Computed values

crystal & case & theory & remark & adsorption energy of the intact molecule, negative when bound [eV] \\
\hline
non-crystalline HfO$_2$ with 6.7 surface OH groups per square nanometer & bis(ethylcyclopentadienyl)ruthenium adsorbed on a full inhibitor layer of acetic acid (bound by AcOH + OH* → C2H3O2* + H2O; 6.7 per nm²), less one molecule per cell,, lateral cell area: 1.19 nm² & optB88-vdW//r2SCAN+rVV10 & not checked against measurements; one patch of a glass that a learned potential made & -0.86 \\
bare molybdenum(110) & tricarbonyl(cycloheptatriene)molybdenum adsorbed on a full inhibitor layer of 3-hexyne (bound by hexyne → C6H9* + ½ H2; 3.3 per nm²), less one molecule per cell,, lateral cell area: 1.54 nm² & r2SCAN+rVV10 & not checked against measurements & -0.67 \\
clean TiN (100) facet & trimethylindium adsorbed, lateral cell area: 1.16 nm² & r2SCAN+rVV10 & not checked against measurements & -1.48 \\
bare ruthenium(0001) & H2 adsorbed on a full inhibitor layer of bis(dimethylamino)dimethylsilane (bound by SiMe2(NMe2)2 → SiC6H17N2* + ½ H2; 1.9 per nm²), lateral cell area: 1.57 nm² & optB88-vdW//r2SCAN+rVV10 & r2SCAN+rVV10 missed its lab check on layers' densities and losses; the reference surface relaxed to a lower form & -0.08 \\
amorphous Al2O3 with 7.2 OH per nm² & WCl5 adsorbed on a full inhibitor layer of bis(dimethylamino)dimethylsilane (bound by SiMe2(NMe2)2 + H* → SiC4H12N* + C2H7N; 1.8 per nm²), 1.11 nm² cell & optB88-vdW//r2SCAN+rVV10 & not checked against measurements; it binds more strongly between the inhibitors; one patch of a glass that a learned potential made; the slab has a lower form & -1.06 \\
non-crystalline SiO$_2$ with 4.1 surface OH groups per square nanometer & Hf(NO3)4 adsorbed, lateral cell area: 1.45 nm² & ωB97M-V//r2SCAN+rVV10 & not checked against measurements; one patch of a glass that a learned potential made; the slab has a lower form & -1.60 \\
native oxide of Co metal (wurtzite CoO(0001) model, 5.7 bridging OH groups per nm²) & MoCl5 adsorbed on a full inhibitor layer of aniline (bound by aniline + OH* → C6H6N* + H2O; 3.6 per nm²), lateral cell area: 1.40 nm² & rev-vdW-DF2//r2SCAN+rVV10 & not checked against measurements; includes a rearrangement of the surface; it binds more strongly between the inhibitors; the adsorbed precursor is ionized, so this holds only at about one per cell; this method nearly closes the oxide's gap & -1.54 \\
bare tungsten(110) & tris(dimethylamino)silane adsorbed, lateral cell area: 1.13 nm² & optB88-vdW//r2SCAN+rVV10 & not checked against measurements & -1.82 \\
native oxide of tungsten, modeled as amorphous WO$_3$ with 4.1 OH per nm² & MoO2Cl2 adsorbed on a full inhibitor layer of bis(dimethylamino)dimethylsilane (bound by SiMe2(NMe2)2 + 2 H* → SiC4H13N* + C2H7N; 2.0 per nm²), less one molecule per cell,, lateral cell area: 1.46 nm² & HSE06-D3(BJ)//r2SCAN+rVV10 & not checked against measurements; one patch of a glass that a learned potential made & -1.45 \\
bare cobalt(0001) & bis(cyclopentadienyl)cobalt adsorbed on a full inhibitor layer of acetylacetone (enol) (bound by Hacac → C5H7O2* + ½ H2; 2.7 per nm²), less one molecule per cell,, lateral cell area: 1.47 nm² & optB88-vdW//r2SCAN+rVV10 & not checked against measurements & -1.27 \\
hydroxylated m-ZrO$_2$($\bar{1}$11) slab carrying 4.5 bridging OH per nm² & tricarbonyl(trimethylenemethane)ruthenium adsorbed on a full inhibitor layer of butanal (bound by butanal + H* → C4H9O*; 3.0 per nm²), less one molecule per cell,, lateral cell area: 1.33 nm² & optB88-vdW//r2SCAN+rVV10 & not checked against measurements & -1.12 \\
amorphous Si$_3$N$_4$ with surface densities of 4.3 NH$_2$ and 4.3 NH per nm² & dicarbonyl(methylcyclopentadienyl)(nitrosyl)molybdenum adsorbed on a full inhibitor layer of acetylacetone (enol) (bound by Hacac + NH2* → C5H7O2* + NH3; 3.4 per nm²), lateral cell area: 1.16 nm² & HSE06-D3(BJ)//r2SCAN+rVV10 & not checked against measurements; one patch of a glass that a learned potential made; the slab has a lower form & -0.65 \\
amorphous TiO2 with 4.1 OH per nm², carrying the product of O-H* + MoF6 → O-MoF5* + HF (with that O pulled off the surface in the product's settled form) & H2 adsorbed, 1.46 nm² cell & ωB97M-V//r2SCAN+rVV10 & not checked against measurements; one patch of a glass that a learned potential made; the precursor's own reaction is doubtful; the reference surface relaxed to a lower form & -0.03 \\
Cu$_2$O(100) with 5.6×10¹⁴ cm⁻² bridging OH (copper native oxide model) & MoOF4 adsorbed, lateral cell area: 1.43 nm² & r2SCAN+rVV10 & not checked against measurements; an electron probably moves on adsorption & -1.78 \\
bare C54-TiSi2(001) & MoO2Cl2 adsorbed on a full inhibitor layer of acetic acid (bound by AcOH → C2H3O2* + H*; 3.2 per nm²), 1.57 nm² cell & optB88-vdW//r2SCAN+rVV10 & not checked against measurements; the slab has a lower form & -1.97 \\
GaN(0001) with every outermost Ga atom capped, 75% by OH and 25% by H$_2$O & aniline adsorbed, lateral cell area: 1.05 nm² & r2SCAN+rVV10 & not checked against measurements; the polar slab has an unscreened field; the slab has a lower form & -0.75 \\